Calculated properties

r2SCAN run on ScMgFe4 [F-43m] finished: second-order elastic constant C11 = 161 GPa, second-order elastic constant C12 = 77.0 GPa, second-order elastic constant C44 = 75.9 GPa
r2SCAN run on Gd₃AlO₆ [Cmc2₁, No. 36] finished: second-order elastic constant C11 = 249 GPa, second-order elastic constant C12 = 82.3 GPa, second-order elastic constant C13 = 96.6 GPa, second-order elastic constant C22 = 237 GPa, second-order elastic constant C23 = 97.4 GPa, second-order elastic constant C33 = 292 GPa
r2SCAN run on Ga9As8N [P31m] finished: second-order elastic constant C11 = 153 GPa, second-order elastic constant C12 = 44.9 GPa, second-order elastic constant C13 = 35.6 GPa, second-order elastic constant C33 = 165 GPa, second-order elastic constant C44 = 44.4 GPa, second-order elastic constant C15 = -13.8 GPa
r2SCAN run on Ga₇Al₅ [C2/m, No. 12] finished: second-order elastic constant C44 = 4.3 GPa, second-order elastic constant C55 = 4.1 GPa, second-order elastic constant C66 = 14.8 GPa, second-order elastic constant C15 = -3.3 GPa, second-order elastic constant C25 = -1.0 GPa, second-order elastic constant C35 = -4.9 GPa
r2SCAN run on VCrAl [I4mm, No. 107] finished: second-order elastic constant C11 = 225 GPa, second-order elastic constant C12 = 60.7 GPa, second-order elastic constant C13 = 70.0 GPa, second-order elastic constant C33 = 230 GPa, second-order elastic constant C44 = 120 GPa, second-order elastic constant C66 = 127 GPa
r2SCAN run on Sc₂SnS₄ [Cmcm, No. 63] finished: second-order elastic constant C44 = 23.7 GPa, second-order elastic constant C55 = 32.9 GPa, second-order elastic constant C66 = 43.0 GPa
r2SCAN run on ordered Mg₀.₅Zn₀.₅Au [P4/mmm, No. 123] finished: second-order elastic constant C11 = 123 GPa, second-order elastic constant C12 = 102 GPa, second-order elastic constant C13 = 105 GPa, second-order elastic constant C33 = 119 GPa, second-order elastic constant C44 = 55.2 GPa, second-order elastic constant C66 = 60.5 GPa
r2SCAN run on PON [P1, No. 1] finished: second-order elastic constant C44 = 61.6 GPa, second-order elastic constant C55 = 52.2 GPa, second-order elastic constant C66 = 69.5 GPa, second-order elastic constant C14 = -1.5 GPa, second-order elastic constant C15 = 0.0 GPa, second-order elastic constant C16 = 2.3 GPa
r2SCAN run on SrZnF₆ [P1̄, No. 2] finished: second-order elastic constant C44 = 33.5 GPa, second-order elastic constant C55 = 29.5 GPa, second-order elastic constant C66 = 24.5 GPa, second-order elastic constant C14 = -9.7 GPa, second-order elastic constant C15 = 6.8 GPa, second-order elastic constant C16 = 13.5 GPa
r2SCAN run on BaRuRhP2 [I-4m2] finished: second-order elastic constant C11 = 223 GPa, second-order elastic constant C12 = 87.1 GPa, second-order elastic constant C13 = 51.7 GPa, second-order elastic constant C33 = 126 GPa, second-order elastic constant C44 = 32.7 GPa, second-order elastic constant C66 = 117 GPa
r2SCAN run on Y₂Cr₂C₃ [C2/m, No. 12] finished: second-order elastic constant C46 = 19.3 GPa
r2SCAN run on Hf₆Zr₃N [Cmc2₁, No. 36] finished: second-order elastic constant C11 = 204 GPa, second-order elastic constant C12 = 78.9 GPa, second-order elastic constant C13 = 69.2 GPa, second-order elastic constant C22 = 205 GPa, second-order elastic constant C23 = 68.2 GPa, second-order elastic constant C33 = 209 GPa
r2SCAN run on Y₂FeIr₄P₃ [P4̄m2, No. 115] finished: second-order elastic constant C11 = 305 GPa, second-order elastic constant C12 = 149 GPa, second-order elastic constant C13 = 148 GPa, second-order elastic constant C33 = 327 GPa, second-order elastic constant C44 = 87.1 GPa, second-order elastic constant C66 = 110 GPa
r²SCAN+rVV10 run on C26H34Br2N2 [P-1] finished: second-order elastic constant C45 = 2.5 GPa, second-order elastic constant C46 = -1.4 GPa, second-order elastic constant C56 = -0.1 GPa
r2SCAN run on pseudolyonsite (Cu₃V₂O₈) finished: second-order elastic constant C44 = 45.5 GPa, second-order elastic constant C55 = 40.1 GPa, second-order elastic constant C66 = 65.3 GPa, second-order elastic constant C15 = -29.2 GPa, second-order elastic constant C25 = -11.0 GPa, second-order elastic constant C35 = -5.7 GPa
r2SCAN run on Ti₃RhGa₂ [P4/mmm, No. 123] finished: second-order elastic constant C11 = 242 GPa, second-order elastic constant C12 = 85.5 GPa, second-order elastic constant C13 = 104 GPa, second-order elastic constant C33 = 205 GPa, second-order elastic constant C44 = 82.0 GPa, second-order elastic constant C66 = 60.2 GPa